Fm-3m Au(100) on Fddd Sc2S3(001) / r2SCAN+rVV10 with HSE06 band edges (remark: this method failed a lab check: a barrier's change between two metals on one substrate) / Schottky barrier height for electrons: 0.322 eV / Schottky barrier height for holes: 1.61 eV
In(101)/WS₂(0001) / r2SCAN+rVV10 with HSE06 band edges (remark: this method failed a lab check: a barrier's change between two metals on one substrate) / Schottky barrier height for electrons: 0.408 eV / Schottky barrier height for holes: 1.10 eV
P63/mmc Ti2AlC(0001) on P63mc AlN(0001)B, fit 2 / r2SCAN+rVV10 with HSE06 band edges (remark: this method failed a lab check: a barrier's change between two metals on one substrate) / Schottky barrier height for electrons: 0.942 eV / Schottky barrier height for holes: 4.70 eV
RhTe(10-11)/AlN(10-10) / r2SCAN+rVV10 with HSE06 band edges (remark: this method failed a lab check: a barrier's change between two metals on one substrate) / Schottky barrier height for electrons: 3.02 eV / Schottky barrier height for holes: 2.63 eV
ThP(100)/Ge(100), lattice match 4 / r2SCAN+rVV10 with HSE06 band edges (remark: this method failed a lab check: a barrier's change between two metals on one substrate) / Schottky barrier height for electrons: 0.845 eV / Schottky barrier height for holes: -0.174 eV
BeTe(110) with a HfSi₂ overlayer / r2SCAN with HSE06 band edges (remark: this method failed a lab check: a barrier's change between two contacts on one III–V crystal; this method failed a lab check: a barrier's change between two nitrides or other such compounds on Si or Ge) / Schottky barrier height for electrons: 1.67 eV / Schottky barrier height for holes: 0.734 eV
BeTe(001) with a TaN overlayer / r2SCAN with HSE06 band edges (remark: this method failed a lab check: a barrier's change between two contacts on one III–V crystal; this method failed a lab check: a barrier's change between two nitrides or other such compounds on Si or Ge) / Schottky barrier height for electrons: 2.14 eV / Schottky barrier height for holes: 0.273 eV
ML PtTe₂/NbS₂ interface / r2SCAN+rVV10 with HSE06 band edges (remark: this method failed a lab check: a barrier's change between two contacts, against spectra) / Schottky barrier height for electrons: 0.999 eV / Schottky barrier height for holes: -0.348 eV
In(001)/SrMg₂As₂(10-11), lattice match 4 / r2SCAN+rVV10 with HSE06 band edges (remark: this method failed a lab check: a barrier's change between two metals on one substrate) / Schottky barrier height for electrons: 0.828 eV / Schottky barrier height for holes: 1.03 eV
P63/mmc Hf(0001) on P63/mmc Li3P(10-10), fit 2 / r2SCAN+rVV10 with HSE06 band edges (remark: this method failed a lab check: a barrier's change between two metals on one substrate) / Schottky barrier height for electrons: -0.184 eV / Schottky barrier height for holes: 1.47 eV
Mo(110) on YTaO4(010) (M′-fergusonite structure) / r2SCAN+rVV10 with HSE06 band edges / Schottky barrier height for electrons: 0.858 eV
Ce(001) deposited on YF₃(001) (β-YF3 type) / r2SCAN+rVV10 with HSE06 band edges / Schottky barrier height for electrons: 2.62 eV
Fm-3m Rh2P(100) on Fm-3m NaCl(100), fit 2 / r2SCAN+rVV10 with HSE06 band edges (remark: this method failed a lab check: a barrier's change between two metals on one substrate) / Schottky barrier height for electrons: 1.69 eV / Schottky barrier height for holes: 5.00 eV
YB₁₂(110)/MgS(100), lattice match 2 / r2SCAN+rVV10 with HSE06 band edges (remark: this method failed a lab check: a barrier's change between two metals on one substrate) / Schottky barrier height for electrons: 1.37 eV / Schottky barrier height for holes: 2.46 eV
monolayer TiS3 on NbC(100) / r2SCAN+rVV10 with HSE06 band edges (remark: the sheet didn't stay whole; this method failed a lab check: a barrier's change between two contacts, against spectra) / Schottky barrier height for electrons: 0.107 eV / Schottky barrier height for holes: 1.01 eV
P42/mnm IrO2(100) on Fm-3m RbCl(100), fit 2 / r2SCAN+rVV10 with HSE06 band edges (remark: this method failed a lab check: a barrier's change between two metals on one substrate) / Schottky barrier height for electrons: 2.60 eV / Schottky barrier height for holes: 3.69 eV